| compound | space group | method | result |
|---|---|---|---|
| zirconium titanium carbide ZrTi2C | P63/mmc | PET-OMAD-S (machine-learned potential) | elastic modulus C44 29.86 GPa |
| ordered Sc0.5In0.5N | P4/mmm | PET-MAD-S 1.6 (machine-learned potential) | elastic modulus C44 134.7 GPa; Poisson's ratio (Hill) 0.236; longitudinal acoustic velocity (polycrystalline average) 7.469 km/s; vt (polycrystal) 4.390 km/s; ΘD (elastic) 633.1 K |
| ordered Mg0.2Hg0.8S | R3m | PET-OMAD-S (machine-learned potential) | elastic modulus C44 13.00 GPa |
| Hf5ZrTiN7 | R3m | PET-OMat-S (machine-learned potential) | elastic modulus C44 167.4 GPa; Poisson's ratio (Hill) 0.265 |
| aluminum indium gallium oxide AlIn2GaO6 | R3 | SevenNet-l3i5 (machine-learned potential) | elastic modulus C44 68.18 GPa; highest Γ-point phonon frequency of the simulation cell 635.4 cm^-1; mixing enthalpy with respect to R3 In3GaO6 and R3 Al3GaO6 30.21 meV atom⁻¹; Poisson's ratio (Hill) 0.293; longitudinal acoustic velocity (polycrystalline average) 6.464 km/s; vt (polycrystal) 3.497 km/s |
| titanium vanadium oxide TiVO4 | P-421m | MACE-MPA-0 (machine-learned potential) | elastic modulus C44 89.47 GPa |
| BiSbSTe2 | R3m | PET-OMat-S+D3(BJ) (machine-learned potential) | elastic modulus C44 20.59 GPa |
| zinc zirconate | R3c | SevenNet-l3i5+D3(BJ) (machine-learned potential) | elastic modulus C44 58.13 GPa |